First-principles data

formula; case; method; remark; work function of the uncoated surface [eV]
clean Au(111) single-crystal surface; ordered monolayer of the carboxylic acid C13H23F3O2 (R-COOH → RCOO* + ½ H2, R = 12,12,12-trifluorododecyl), coverage 3.43 molecules nm⁻², 1 per surface cell; optB88-vdW on rev-vdW-DF2 geometries; "not checked against measurements; noisy by about 0.05 eV; without the herringbone reconstruction"; 5.48
bare Ir(111); ordered monolayer of the phosphonic acid C18H39O3P (R-PO(OH)2 → RPO3* + H2, R = octadecyl), 3.93 molecules per nm², 1 per cell; optB88-vdW on rev-vdW-DF2 geometries; "not checked against measurements; noisy by about 0.05 eV"; 5.77
bare RuO₂(110) surface; ordered monolayer of the thiol C8H18S (R-SH → RS* + H*, R = octyl, H* on a surface anion), coverage 2.55 molecules nm⁻², 1 per surface cell; optB88-vdW on rev-vdW-DF2 geometries; "not checked against measurements; r2SCAN+rVV10's magnetism here may be an artefact; noisy by about 0.05 eV"; 5.75
bare Cu(110); ordered monolayer of the phosphonic acid C6H7O3P (R-PO(OH)2 → RPO3H* + ½ H2, R = phenyl), 3.72 molecules per nm², 1 per cell; rev-vdW-DF2; not checked against measurements; 4.73
clean Ag(111) single-crystal surface; ordered monolayer of the carboxylic acid C13H23F3O2 (R-COOH → RCOO* + ½ H2, R = 12,12,12-trifluorododecyl), coverage 4.63 molecules nm⁻², 1 per surface cell; optB88-vdW on rev-vdW-DF2 geometries; "not checked against measurements; noisy by about 0.05 eV"; 4.80
bare WC(0001), ending in W; ordered monolayer of the thiol C18H38S (R-SH → RS* + ½ H2, R = octadecyl), 4.55 molecules per nm², 1 per cell; optB88-vdW on rev-vdW-DF2 geometries; "not checked against measurements; noisy by about 0.05 eV"; 5.07
bare Al(111); ordered monolayer of the thiol C4H10S (R-SH → RS* + ½ H2, R = butyl), 4.84 molecules per nm², 1 per cell; r²SCAN+rVV10 on rev-vdW-DF2 geometries; not checked against measurements; 4.20
bare (0001) surface of θ-TaN ending in an Ta layer; ordered monolayer of the thiol C18H38S (R-SH → RS* + ½ H2, R = octadecyl), coverage 3.84 molecules nm⁻², 2 per surface cell; r²SCAN+rVV10 on rev-vdW-DF2 geometries; not checked against measurements; 5.24